Calculated properties

According to PBEsol on r2SCAN+rVV10 geometries, polar orthorhombic Pca2₁ Hf$_{0.5}$Zr$_{0.5}$O$_2$ with an O vacancy at the 180° domain wall on (010) (cations ordered in alternating (001) layers, Pbca-type wall reversing the tetragonal pattern but keeping polar-layer registry, q = 0 defect on a 3-coordinate O site, (0.25, 0.75, 0.25) in the paraelectric parent cell, one per 53 Å² of wall, switching path with O going through the cation plane) (remark: not checked against measurements) has a barrier to the wall stepping through the defect in the more favorable direction of 0.664 eV, a harder-direction activation barrier for a domain-wall step across the defect of 0.731 eV, a largest overall uphill energy for the domain wall to get past the defect, easier of the two directions of 0.770 eV, an overall energy barrier for the domain wall to pass the defect, harder direction of 0.787 eV and a pristine-wall migration barrier for the same area of wall of 0.729 eV.